First-principles data

Crystal  Space group  Case  Functional  Result
wurtzite-stannite copper zinc germanium sulfide  -  +1.6% uniaxial strain parallel to [010]  DFT (r2SCAN)  maximum first-shell bond length around copper 2.311 Å; average Poisson strain -0.461 %
orthorhombic Cu2HgO4Si  Pmn21  -0.75% uniaxial strain parallel to [010]  DFT (r2SCAN)  maximum first-shell bond length around copper 2.192 Å; average Poisson strain 0.218 %
monoclinic MnCu3Fe6Al6 intermetallic  C2  (010) biaxial strain, ε = -0.5%  DFT-PBEsol  maximum first-shell bond length around copper 2.951 Å; strain component in the direction normal to (010) 0.273 %
monoclinic Ba2FeCu3Ga10 intermetallic  Cm  10 GPa  DFT (r2SCAN)  maximum first-shell bond length around copper 2.555 Å; volumetric strain -10.84 %